First-principles data

Formula	System	Functional	Remark	Result
gaseous MoO2F2	name: difluorodioxomolybdenum	binary-encounter-Bethe (BEB) theory on Hartree-Fock orbitals with an ωB97M-V threshold	not checked against measurements; Hartree-Fock's electronic state may differ from DFT's	electron-impact total ionization cross section (TICS) at 15 eV 0.129 Å²; electron-impact total ionization cross section (TICS) at 20 eV 0.938 Å²; electron-impact total ionization cross section (TICS) at 30 eV 3.28 Å²; electron-impact total ionization cross section (TICS) at 50 eV 5.83 Å²; electron-impact total ionization cross section (TICS) at 70 eV 6.94 Å²; electron-impact total ionization cross section (TICS) at 100 eV 7.49 Å²
amorphous Nb2O5	one He atom, at one cell's bottleneck, in a ring of 5 Nb and 5 O atoms, centred 2.15 Å from the nearest atom of the undisturbed glass, closest contact He to O 2.26 Å	r²SCAN+rVV10	a learned potential made the glass	length of the diffusive jump over the energy barrier 7.4 Å; largest net host-atom displacement for the hop across the barrier 0.1 Å; ΔE‡ for that one hop from the shallower to the deeper site (coarser settings) 0.31 eV; barrier height of that single hop above the lower of its two minima, at coarser numerical settings 0.35 eV
hydroxylated m-HfO2(-111) (2.3 terminal OH and 2.3 μ-OH per nm²)	band of the Hf-O stretch of O bonded to Hf and Si (mixed with the skeletal bend at Si bonded to three C and O; one mode per cell) at the reacting site after the step O-H* + SiMe3Cl → O-SiMe3* + HCl, 1.3 nm² supercell	r²SCAN+rVV10	the product may have lower forms	average length of the bonds undergoing the stretching vibration 2.005 Å; Cartesian IFC between the bonded atoms in the bond direction 12.3 eV/Å²
free pair of neutral neon and rhodium atoms	lowest electronic state found, unrestricted calculation	scalar-relativistic r²SCAN	-	spin-squared expectation value ⟨S²⟩ at 0.2 Å 0.88; spin-squared expectation value ⟨S²⟩ at 0.25 Å 0.78; spin-squared expectation value ⟨S²⟩ at 0.3 Å 0.77; spin-squared expectation value ⟨S²⟩ at 0.35 Å 0.76; spin-squared expectation value ⟨S²⟩ at 0.4 Å 0.76; spin-squared expectation value ⟨S²⟩ at 0.45 Å 0.75
free-standing (001) slab of tetragonal (P42/nmc) ZrO2 with 6 cation layers	orientation given for a 3.6 × 3.6 × 5.2 Å bulk cell, each surface carrying 1 adsorbed HF per 26 Å²	PBEsol on r²SCAN+rVV10 geometries	not checked against measurements; the film left that phase as it relaxed, and what it became depends on the search; sensitive to the arrangement of H	magnitude of the vacuum-level step across the film 0.00 eV
wurtzite-type Al0.75Sc0.25N with magnesium substituted on 8.33% and titanium on 8.33% of the cation sites	zero pressure, one Al28Sc12Ti4Mg4N48 SQS	DFT (PBEsol)	not checked against measurements	unit-cell dimension a 3.279 Å; unit-cell dimension along the c axis 4.951 Å
gaseous AsOI2⁺	singlet, rearranged, cation of: diiodooxoarsenic	ωB97X-D3(BJ)	-	interatomic distance d(As-O) 1.573 Å; minimum As-I distance 2.953 Å
In-Ga-Zn oxide (amorphous, 1:1:4 metal atomic ratio)	O atom (neighbours Ga at 1.85 Å (which has 4 O), Zn at 1.99 Å (4 O), Zn at 2.06 Å (4 O), Zn at 2.40 Å (4 O); 2.82 Å from the defect) at an O vacancy (charge 0; the missing O was bonded to 2 Ga and 1 Zn; nearest metals Ga at 1.4 Å, Ga at 1.6 Å, Zn at 1.7 Å, Ga at 3.1 Å and Ga at 3.5 Å), convolved with a 1 eV broadening function, energies calibrated on the observed peak of ZnO	r²SCAN with a full core hole	such values missed their lab check; a learned potential made the glass	O K-edge absorption threshold (taken at a cross-section of 0.25 Mb) 532.02 eV; O K-edge absorption centroid position in the 528–548 eV window 538.29 eV; X-ray absorption peak energy Ep (O K edge, 1st of 4 peaks) 534.5 eV; E_peak (O K-edge XAS, 2nd of 4 peaks) 537.4 eV; O K-edge XANES peak position (peak 3 of 4) 541.3 eV; position of the 4th of 4 absorption peaks at the O K edge 543.4 eV
low-density amorphous structure of InGaZnO4 at 4.75 grams per cubic centimetre	Ga atom (bonded to 4 O; 3.86 Å from the defect) at interstitial H (charge -1; as a hydroxyl; nearest metals Ga at 2.4 Å, Ga at 2.5 Å, Zn at 2.5 Å, Zn at 3.2 Å and In at 3.4 Å)	DFT (r2SCAN)	not checked against measurements; a learned potential made the glass; metals trap two of the electrons, and in HSE06 such forms are almost never as stable as charge +1; includes a lasting rearrangement of the glass; without the cell's charged background, about 0.2 eV higher per unit of positive charge; with the core hole its sign may differ	initial-state Ga 1s core-level binding energy shift relative to the Ga average in the defect-free film 0.50 eV; Ga 1s binding energy shift in the initial-state approximation, relative to the same atom without the defect 0.32 eV
SiBCN glass (H atomic fraction 8%, model stoichiometry Si28B24N54C8H10)	one Kr atom	PBE0-D3(BJ) on r²SCAN+rVV10 geometries	not checked against measurements; the glass is a bond-switching model	energy barrier for permeation from the gas phase to the highest saddle point on the most favourable path through the glass, median across 5 simulation cells 2.03 eV
hydrolytic cleavage of the silicon–germanium bond of the SiGe model compound SiH2(OH)-Ge(GeH3)3 by H2O in an aqueous medium	extra explicit H2O: 3, medium: pure water, mechanism: direct with no adduct	ωB97M-V/SMD//B3LYP-D4	this method missed its lab check; the change with temperature is unreliable; ωB97M-V's barriers for Ge and SiGe are far above those from measured etch rates	maximum Gibbs energy rise from the reactants or any minimum to a later transition state at 80 °C 74.6 kJ mol⁻¹; log10 k (Eyring, per bond, k in s⁻¹, 80 °C, pure water) 1.8; maximum Gibbs energy rise from the reactants or any minimum to a later transition state at 160 °C 87.5 kJ mol⁻¹; log10 k (Eyring, per bond, k in s⁻¹, 160 °C, pure water) 2.4
gaseous WSCl2	name: dichlorosulfidotungsten	binary-encounter-Bethe (BEB) theory on Hartree-Fock orbitals with an ωB97M-V threshold	not checked against measurements; Hartree-Fock's electronic state may differ from DFT's; a ground state's spin is unsure	maximum of the total ionization cross section σ_ion(E) for electron collisions 13.7 Å²; position of the maximum in the electron ionisation cross-section 69 eV
acac-release step BHOC(CH3)(CHC(CH3)(O))* ⟶ acac* + BH* at the Ru(10-11) surface	acac: acetylacetonate	rev-vdW-DF2	not checked against measurements	reaction energy relative to isolated adsorbed species, without coadsorbate interactions -0.41 eV
free pair of neutral sulfur and germanium atoms	zero of energy at infinitely separated atoms, lowest electronic state obtained	scalar-relativistic ωB97M-V	not checked against measurements	energy relative to the separated atoms at R = 0.5 Å 1012.6 eV; energy relative to the separated atoms at R = 0.6 Å 560.4 eV; energy relative to the separated atoms at R = 0.7 Å 317.3 eV; energy relative to the separated atoms at R = 0.8 Å 190.9 eV; energy relative to the separated atoms at R = 0.9 Å 120.7 eV; energy relative to the separated atoms at R = 1 Å 78.09 eV
the Σ3 (112)[1-10] symmetric tilt grain boundary in bcc Ta	-	DFT (r2SCAN)	not checked against measurements	interfacial work of separation 5.55 J m-2
a-SiO2 surface, OH coverage 4.1 nm⁻²	etch step (*O)2SiF(OH) + HF(g) + HF(g) → (*O)SiF2(OH) + *OH + HF(g) (HF breaking the Si-O back bond, with a second HF as the proton's relay), Si site with initial d(Si–F) = 1.59 Å and d(Si–O) = 1.59, 1.61, 1.63 Å, 1.45 nm² supercell	HSE06-D3(BJ)//r²SCAN+rVV10	not checked against measurements; a better way to the gas may need less; one patch of a glass that a learned potential made; one site of one small amorphous model; the reference surface relaxed to a lower form; the surface is metastable, as it has a lower form	desorption energy of the volatile product 0.66 eV